Computed values

PdAu2Ge4 (P2/m) by r²SCAN → Re(ε) at 633 nm -9.6, absorptive part ε2 of the complex permittivity for 633 nm light 26
Zr3ZnAl (Cmcm) by r²SCAN → Re(ε) at 633 nm 4.2, absorptive part ε2 of the complex permittivity for 633 nm light 30
Ge3Te4 (R-3m, No. 166) by r²SCAN+rVV10 → Re(ε) at 633 nm 18, absorptive part ε2 of the complex permittivity for 633 nm light 23
BaMg3Pt (Pm-3m, No. 221) by r²SCAN → Re(ε) at 633 nm 7.5, absorptive part ε2 of the complex permittivity for 633 nm light 15
CaPtAl9 (P63/mmc, No. 194) by r²SCAN → Re(ε) at 633 nm -11, absorptive part ε2 of the complex permittivity for 633 nm light 37
IrPdIn2 (Fm-3m) by r²SCAN → Re(ε) at 633 nm -3.3, absorptive part ε2 of the complex permittivity for 633 nm light 10
CoCu (R-3m, No. 166) by r²SCAN → Re(ε) at 633 nm -15, absorptive part ε2 of the complex permittivity for 633 nm light 20
Pd5Cu2Au5 (C2/m, No. 12) by r²SCAN → Re(ε) at 633 nm -8.6, absorptive part ε2 of the complex permittivity for 633 nm light 17
LaRu2As2 (P4/nmm, No. 129) by r²SCAN → Re(ε) at 633 nm 2.1, absorptive part ε2 of the complex permittivity for 633 nm light 19
Ag2Ga4Al3 (P-1, No. 2) by r²SCAN → Re(ε) at 633 nm -30, absorptive part ε2 of the complex permittivity for 633 nm light 34
BaGaAl3 (I4mm, No. 107) by r²SCAN → Re(ε) at 633 nm 7.8, absorptive part ε2 of the complex permittivity for 633 nm light 32
TiCo2Pt (P4/mmm, No. 123) by r²SCAN → Re(ε) at 633 nm 15, absorptive part ε2 of the complex permittivity for 633 nm light 56